{"formula": "PbRbIO6", "sg": "P6322", "case": "(10-12) facet, outermost layer O, subsurface O", "xc": "r2SCAN", "vertical relaxation of surface oxygen (negative towards the centre of the slab) [Å]": -0.17}
{"formula": "Ca8SrSb6", "sg": "R-3", "case": "(0001) facet, outermost layer 3 Ca, subsurface 3 Sb", "xc": "r2SCAN+rVV10", "vertical relaxation of surface calcium (negative towards the centre of the slab) [Å]": -0.12}
{"formula": "Ti5Si3", "sg": "I4/mcm", "case": "(001) facet, outermost layer a half layer of Si, subsurface 2 Ti", "xc": "r2SCAN", "vertical relaxation of surface silicon (negative towards the centre of the slab) [Å]": -0.23}
{"formula": "Nb6SrK2Cl18", "sg": "R-3", "case": "(10-11) facet, outermost layer a half layer of Sr, subsurface Cl", "xc": "r2SCAN", "vertical relaxation of surface strontium (negative towards the centre of the slab) [Å]": -0.92}
{"formula": "AlLaH6", "sg": "R-3m", "case": "(01-12) facet, outermost layer H, subsurface 2 H", "xc": "r2SCAN", "vertical relaxation of surface hydrogen (negative towards the centre of the slab) [Å]": -0.06}
{"formula": "FeTaAs", "sg": "Pnma", "case": "(001) facet, outermost layer Fe, subsurface As", "xc": "r2SCAN", "vertical relaxation of surface iron (negative towards the centre of the slab) [Å]": 0.01}
{"formula": "AuCoSr2N", "sg": "P4/mmm", "case": "(001) facet, outermost layer a half layer of CoAu, subsurface Sr2N", "xc": "r2SCAN", "vertical relaxation of surface cobalt (negative towards the centre of the slab) [Å]": -0.07, "vertical relaxation of surface gold (negative towards the centre of the slab) [Å]": 0.09}
{"formula": "MgZnS2", "sg": "P-4m2", "case": "(001) surface, ending in half a plane of Zn over S", "xc": "r2SCAN", "vertical relaxation of surface zinc (negative towards the centre of the slab) [Å]": -1.07}